{"formula": "Li2NiH4", "sg": "I4/mmm", "case": "using the Li2PdH4 cell parameters", "xc": "PBEsol", "harmonic average of the effective mass of holes over crystal directions [m_0]": 2.722, "G_VRH [GPa]": 13.55, "Hill-averaged Young's modulus [GPa]": 33.47, "elastic stiffness c11 [GPa]": 69.44, "elastic stiffness c12 [GPa]": 0.46}
{"formula": "CsPt2Se3", "sg": "R-3m", "xc": "LDA", "harmonic average of the effective mass of holes over crystal directions [m_0]": 0.984}
{"formula": "Ruddlesden-Popper distrontium titanate", "case": "at 2 GPa", "xc": "GLLB-SC", "harmonic average of the effective mass of holes over crystal directions [m_0]": 1.745}
{"formula": "ordered Cs0.5K0.5YCdN2", "sg": "I-42m", "case": "biaxially strained by -1.6% in the (001) plane", "xc": "r²SCAN+rVV10", "harmonic average of the effective mass of holes over crystal directions [m_0]": 1.499}
{"formula": "cubic BZO", "sg": "Pm-3m", "xc": "optB88-vdW", "remark": "doubtful", "harmonic average of the effective mass of holes over crystal directions [m_0]": 1.221}
{"formula": "ordered Sn0.2Si0.8C", "sg": "Cm", "case": "+1% [010] uniaxial strain, lateral dimensions fixed", "xc": "GFN1-xTB (tight binding)", "remark": "doubtful", "harmonic average of the effective mass of holes over crystal directions [m_0]": 0.808}
{"formula": "ordered SrHf0.5Zr0.5O3", "sg": "I4/m", "case": "biaxially strained by +1.6% in the (001) plane", "xc": "r2SCAN", "remark": "doubtful", "harmonic average of the effective mass of holes over crystal directions [m_0]": 2.311}
{"formula": "ordered Ge1.5Si1.5N4", "sg": "Pm", "case": "strained +4.5% in shear between [100] and [010]", "xc": "PBE", "harmonic average of the effective mass of holes over crystal directions [m_0]": 1.194, "elastic strain energy [meV per atom]": 5.749, "shear stress component [GPa]": 3.486}
{"formula": "YAlO3 (yttrium monoaluminate)", "sg": "R32", "xc": "SCAN", "remark": "doubtful", "harmonic average of the effective mass of holes over crystal directions [m_0]": 1.702}
{"formula": "YAlN2", "sg": "Pm", "xc": "PBEsol", "harmonic average of the effective mass of holes over crystal directions [m_0]": 0.564}
{"formula": "MgCdZnSe3", "sg": "P3m1", "xc": "WC", "harmonic average of the effective mass of holes over crystal directions [m_0]": 0.275}
{"formula": "Mg4SnZnO6", "sg": "P2/m", "xc": "PBEsol+D3(BJ)", "harmonic average of the effective mass of holes over crystal directions [m_0]": 1.722}